First-principles data

## SrPdAuSn2 (space group P4/nmm)
r²SCAN+SOC results
density of states within about 0.2 eV of the Fermi level: 0.400 states/eV per atom

## KRuO3 (space group R-3m), (10-11) surface, 13.4 Å film
AM05 results
density of states within about 0.2 eV of the Fermi level: 0.515 states/eV per atom

## Zr₅Ru (space group P4/mmm, #123), (110) face, film 4.6 angstroms in thickness
PBEsol results
density of states within about 0.2 eV of the Fermi level: 1.248 states/eV per atom

## Au₂Al (space group I4₁/amd, #141)
PBEsol results
density of states within about 0.2 eV of the Fermi level: 0.307 states/eV per atom

## PtSe₄ (space group P2₁/c, #14), sheet, 1L
r²SCAN+D3(BJ) results
density of states within about 0.2 eV of the Fermi level: 0.332 states/eV per atom

## MnSnSe₄ (space group C2/m, #12)
v2-sregTM results
density of states within about 0.2 eV of the Fermi level: 0.142 states/eV per atom
spin polarisation near the Fermi level: 1.58 %
largest spin moment on one atom: 3.080 μB

## HT-TiPtGe (space group Pnma, #62), (010) face, film 7.7 angstroms in thickness
PBEsol results
density of states within about 0.2 eV of the Fermi level: 0.839 states/eV per atom

## Ba₂SrPd (space group Immm, #71), (010) face, film 9.1 angstroms in thickness
SG4 results
density of states within about 0.2 eV of the Fermi level: 1.096 states/eV per atom

## MoRh₂Cu (space group I4/mmm, #139), (100) face, film 7.7 angstroms in thickness
PBEsol results
density of states within about 0.2 eV of the Fermi level: 1.098 states/eV per atom

## Ca₂RuSi₂ (space group C2/m, #12), (010) face, film 8.5 angstroms in thickness
r²SCAN+rVV10 results
density of states within about 0.2 eV of the Fermi level: 0.426 states/eV per atom

## RuCoNiAl (space group I-4m2), (100) surface, 3.6 Å film
HSE06 results
density of states within about 0.2 eV of the Fermi level: 0.233 states/eV per atom
spin polarisation near the Fermi level: 11.49 %
largest spin moment on one atom: 2.033 μB

## NbRhNi (space group Amm2, #38), (100) face, film 17.3 angstroms in thickness
PBEsol results
density of states within about 0.2 eV of the Fermi level: 0.709 states/eV per atom

## Hf2TiN2 (space group C2/m)
WC results
density of states within about 0.2 eV of the Fermi level: 0.429 states/eV per atom

## SrIrIn₂ (space group Cmcm, #63), (001) face, film 4.0 angstroms in thickness
r2SCAN results
density of states within about 0.2 eV of the Fermi level: 0.749 states/eV per atom

## RhZnSb (space group F4̄3m, #216), (110) face, film 4.3 angstroms in thickness
r²SCAN+D3(BJ) results
remark: doubtful
density of states within about 0.2 eV of the Fermi level: 0.701 states/eV per atom

## Nb₃Ru₄Cu (space group I4/mmm, #139), (100) face, film 8.8 angstroms in thickness
r2SCAN results
density of states within about 0.2 eV of the Fermi level: 0.641 states/eV per atom

## NpAsS (space group P4/nmm)
LDA results
density of states within about 0.2 eV of the Fermi level: 1.824 states/eV per atom
spin polarisation near the Fermi level: 84.16 %
largest spin moment on one atom: 3.149 μB

## TaS₅ (space group P2₁/m, #11), sheet, 1L
mBEEF results
density of states within about 0.2 eV of the Fermi level: 0.256 states/eV per atom

## Rh₃Ga₂Al₂ (space group R3̄m, #166), (0001) face, film 13.5 angstroms in thickness
r²SCAN+SOC results
density of states within about 0.2 eV of the Fermi level: 0.473 states/eV per atom

## MoNiCu₂ (space group P4mm, #99), (110) face, film 7.3 angstroms in thickness
r2SCAN results
density of states within about 0.2 eV of the Fermi level: 0.666 states/eV per atom

## BaAuIn2Si (space group I4mm), (100) surface, 6.9 Å film
PBEsol results
density of states within about 0.2 eV of the Fermi level: 0.473 states/eV per atom

## Sc₄Au₂CuGa (space group R3̄m, #166), (112̄0) face, film 11.7 angstroms in thickness
LDA (VWN) results
density of states within about 0.2 eV of the Fermi level: 0.894 states/eV per atom

## Ti₄AlSb, (110) film, approximately 10 Å thick, indexed in the ordered unit cell, with Ta on the outermost Ti sites
PBEsol results
density of states within about 0.2 eV of the Fermi level: 1.166 states/eV per atom

## Nb2IrPdSi2 (space group Pmc21), (010) surface, 22.0 Å film
PBEsol results
density of states within about 0.2 eV of the Fermi level: 0.657 states/eV per atom

## BaCrS₂ (space group P4/nmm, #129), (100) face, film 4.5 angstroms in thickness
r2SCAN results
density of states within about 0.2 eV of the Fermi level: 0.427 states/eV per atom
spin polarisation near the Fermi level: 100 %
largest spin moment on one atom: 3.672 μB

## Sr₂NiCu (space group R3m, #160), (112̄0) face, film 8.3 angstroms in thickness
r²SCAN+rVV10 results
density of states within about 0.2 eV of the Fermi level: 0.687 states/eV per atom

## SrTl (space group Pm3̄m, #221)
PBEsol results
density of states within about 0.2 eV of the Fermi level: 0.566 states/eV per atom
mean Fermi velocity: 7.784 10⁵ m/s

## SrMgAg₅, (100) film, roughly 7 angstroms thick
PBEsol results
remark: doubtful
density of states within about 0.2 eV of the Fermi level: 0.362 states/eV per atom

## orthorhombic copper germanide, (100) face, film 10.4 angstroms in thickness
r²SCAN+D3(BJ) results
density of states within about 0.2 eV of the Fermi level: 0.336 states/eV per atom

## Hf₃Pd₂In₃ (space group P6̄2m, #189), (101̄0) face, film 12.9 angstroms in thickness
TASK results
density of states within about 0.2 eV of the Fermi level: 0.569 states/eV per atom

## AuCuZn₂ (space group Pmmn, #59), (100) face, film 4.4 angstroms in thickness
HSE06 results
remark: doubtful
density of states within about 0.2 eV of the Fermi level: 0.269 states/eV per atom

## Y₂Ni₂Cu₃ (space group C2/m, #12), (100) face, film 8.8 angstroms in thickness
LDA results
density of states within about 0.2 eV of the Fermi level: 0.600 states/eV per atom